rutile GeO2 (P42/mnm) with Sn on 6.25% of the Ge sites (2.2×10²¹ cm⁻³), periodic array of neutral dopants, at the undoped r2SCAN lattice, no spin-orbit coupling; r2SCAN meta-GGA (remark: not checked against measurements); Ω_cell × rms electron–dopant matrix element Mkk′ for k and k′ 0.90 Å⁻¹ apart at 1.89 eV from the band edge: 2 eV Å³
SnO2 (P42/mnm) with As on 2.08% of the Sn sites (5.7×10²⁰ cm⁻³), periodic array of neutral dopants, at the undoped r2SCAN lattice, no spin-orbit coupling; r2SCAN meta-GGA (remark: not checked against measurements); Ω_cell × rms electron–dopant matrix element Mkk′ for k and k′ 0.57 Å⁻¹ apart at 1.07 eV from the band edge: 220 eV Å³
Si3Ge (P-4m2) doped with tellurium to 3.8×10²⁰ cm⁻³ (1.04% of the silicon sites), ordered alloy, periodic neutral dopants, site beside 2 Si and 2 Ge, undoped r2SCAN lattice, site symmetry mm2, no SOC; r2SCAN meta-GGA (remark: not checked against measurements; another form is close in energy, and other methods may prefer it); Ω_cell × rms electron–dopant matrix element Mkk′ for k and k′ 0.57 Å⁻¹ apart at 0.21 eV from the band edge: 11 eV Å³
Sb-substituted Zn2SnO4 (P4122) (3.12% Zn-site substitution, [Sb] = 7.7×10²⁰ cm⁻³), neutral dopant in a periodic supercell, site coordinated by 4 O, undoped r2SCAN lattice parameters, site symmetry 2, without SOC; LAK on r2SCAN geometries (remark: not checked against measurements); Ω_cell × rms electron–dopant matrix element Mkk′ for k and k′ 0.63 Å⁻¹ apart at 1.11 eV from the band edge: 200 eV Å³
MgZnO2 (Pmc21) with In on 3.12% of the Mg sites (6.6×10²⁰ cm⁻³), ordered alloy, periodic array of neutral dopants, at the undoped r2SCAN lattice, no spin-orbit coupling; r2SCAN meta-GGA (remark: not checked against measurements); Ω_cell × rms electron–dopant matrix element Mkk′ for k and k′ 0.56 Å⁻¹ apart at 0.78 eV from the band edge: 260 eV Å³
α-Ga2O3:F (R-3c) with F_O on 4.17% of O sites, 2.6×10²¹ cm⁻³, periodically repeated neutral dopants, lattice constants fixed at the undoped r2SCAN values, no SOC; TASK on r2SCAN geometries (remark: not checked against measurements); Ω_cell × rms electron–dopant matrix element Mkk′ for k and k′ 0.86 Å⁻¹ apart at 1.91 eV from the band edge: 17 eV Å³
α-Ga2O3:Cl (R-3c) with Cl_O on 4.17% of O sites, 2.6×10²¹ cm⁻³, periodically repeated neutral dopants, lattice constants fixed at the undoped r2SCAN values, no SOC; HSE06 on r2SCAN geometries (remark: not checked against measurements); Ω_cell × rms electron–dopant matrix element Mkk′ for k and k′ 0.86 Å⁻¹ apart at 1.91 eV from the band edge: 3 eV Å³
crystalline InGaZnO4 (R3m) containing 4.9×10²⁰ cm⁻³ of substitutional Zr on 4% of the Zn positions, Ga and Zn ordered into separate layers, periodic impurities in the neutral charge state, lattice vectors from r2SCAN before doping, SOC off; TASK on r2SCAN geometries (remark: not checked against measurements); Ω_cell × rms electron–dopant matrix element Mkk′ for k and k′ 0.50 Å⁻¹ apart at 0.80 eV from the band edge: 65 eV Å³
Ta_Sn-doped Zn2SnO4 (P4122) at 12.5% site fraction, 1.5×10²¹ Ta/cm³, periodically repeated neutral dopants, lattice constants fixed at the undoped r2SCAN values, no SOC; r2SCAN meta-GGA (remark: not checked against measurements); Ω_cell × rms electron–dopant matrix element Mkk′ for k and k′ 0.81 Å⁻¹ apart at 1.69 eV from the band edge: 43 eV Å³
wurtzite CdSe, space group P6₃mc (No. 186), doped with Al at 1.39% of the Cd sites (2.4×10^20 cm^-3), ordered neutral dopants, r2SCAN+rVV10 lattice parameters of the pristine host, spin-orbit coupling neglected; LAK on r2SCAN geometries (remark: not checked against measurements); Ω_cell × rms electron–dopant matrix element Mkk′ for k and k′ 0.30 Å⁻¹ apart at 0.56 eV from the band edge: 130 eV Å³
2H-WSe2 (space group P63/mmc) with Te replacing 2.08% of the Se atoms (6.7×10²⁰ cm⁻³), neutral dopants periodically arranged in the layered bulk, cell fixed to the undoped r2SCAN+rVV10 one, spin-orbit interaction omitted; LAK on r2SCAN+rVV10 geometries (remark: not checked against measurements); Ω_cell × rms electron–dopant matrix element Mkk′ for k and k′ 0.64 Å⁻¹ apart at 0.01 eV from the band edge: 15 eV Å³
Pmc2₁ MgZnO2 with an W-for-Mg substitution level of 3.12% (6.6×10²⁰ cm⁻³), ordered alloy host, neutral periodic dopants, undoped r2SCAN lattice kept, Wyckoff site symmetry m, no SOC; LAK on r2SCAN geometries (remark: not checked against measurements; another form is close in energy, and other methods may prefer it); Ω_cell × rms electron–dopant matrix element Mkk′ for k and k′ 0.56 Å⁻¹ apart at 0.78 eV from the band edge: 110 eV Å³
2H-WSe2 (P63/mmc) with F on 1% of the Se sites (3.2×10²⁰ cm⁻³), bulk layered crystal, periodic array of neutral dopants, at the undoped r2SCAN+rVV10 lattice, site symmetry m, no spin-orbit coupling; TASK on r2SCAN+rVV10 geometries (remark: not checked against measurements; another form is close in energy, and other methods may prefer it); Ω_cell × rms electron–dopant matrix element Mkk′ for k and k′ 0.76 Å⁻¹ apart at 0.01 eV from the band edge: 36 eV Å³
crystalline InGaZnO4 (R3m) containing 7.7×10²⁰ cm⁻³ of substitutional La on 6.25% of the Zn positions, Ga and Zn ordered into separate layers, periodic impurities in the neutral charge state, lattice vectors from r2SCAN before doping, SOC off; r2SCAN meta-GGA (remark: not checked against measurements); Ω_cell × rms electron–dopant matrix element Mkk′ for k and k′ 0.60 Å⁻¹ apart at 1.09 eV from the band edge: 13 eV Å³
GaN (P63mc) with P on 1.39% of the N sites (6.1×10²⁰ cm⁻³), periodic array of neutral dopants, at the undoped r2SCAN lattice, no spin-orbit coupling; TASK on r2SCAN geometries (remark: not checked against measurements); Ω_cell × rms electron–dopant matrix element Mkk′ for k and k′ 0.40 Å⁻¹ apart at 0.65 eV from the band edge: 27 eV Å³